Fr2BaPbF6 (R3)
functional: N12
energy of mixing from FrPbF3 and FrBaF3 in the R3c structure: 2.537 meV/atom